When AcCl3 (P63/m) is calculated with LDA, the TD-DFT optical penetration depth δ_p at λ = 30.4 nm is 140.2 nm, the TD-DFT optical penetration depth δ_p at λ = 58.4 nm is 7.4 nm, the reflectance at a wavelength of 30.4 nm from time-dependent density functional theory is 0.45 %, the reflectance at a wavelength of 58.4 nm from time-dependent density functional theory is 10.6 % and the attenuation length at λ = 30.4 nm normalized to its value at λ = 58.4 nm is 19.0.
We ran r2SCAN on YRuAsO (P4/nmm) (wavelength: 633, thickness: 10) and found that its minimum plasma energy over polarizations is 0.40 eV, its spectral reflectance at 633 nm is 44 %, its plasmonic FOM (−Re ε/Im ε) at 633 nm is 0.00, its color coordinate L* is 74, its colour coordinate a* is -5 and its color coordinate b* is 6.
When Pa3Ir3Sb4 (protactinium iridium antimonide) (I-43d) is calculated with r²SCAN+rVV10, the volume is 22 A^3/atom.
When NbCrGe (niobium chromium germanide) (P-62m) is calculated with PBE, the ħω_p (minimum over directions) is 1.46 eV, the free-carrier plasma frequency along the direction where it is highest is 2.25 eV, the RMS Fermi velocity v_F,rms is 1.75 10⁵ m/s, the ρλ product is 30.0 10⁻¹⁶ Ω m², the minimum ρλ over the transport axes is 18.4 10⁻¹⁶ Ω m² and the ρλ figure of merit along the least favorable axis is 44.0 10⁻¹⁶ Ω m².
When CaTiTaN3 (P3m1) is calculated with the learned potential PET-MAD, at its own relaxed structure and not DFT's, the mean atomic volume of the MLFF-optimized structure is 11.21 A^3/atom, the MLIP formation energy (MLIP-relaxed structures) is -1.547 eV per atom and the MLIP energy above competing phases (MLIP-relaxed structures) is 60 meV per atom.
We ran r²SCAN, of the electrons alone, at long wavelengths on NaTl3Se4 (P4/mcc) and found that its refractive index anisotropy (Δn) is 0.482 and its real part of the refractive index is 3.070.
When RbInTe2 (rubidium indium telluride) (I4/mcm) is calculated with r²SCAN+rVV10, the theoretical direct band gap is 1.68 eV.
We ran HSE06 on alpha-Cs2MoO4 and found that its theoretical direct band gap is 6.18 eV.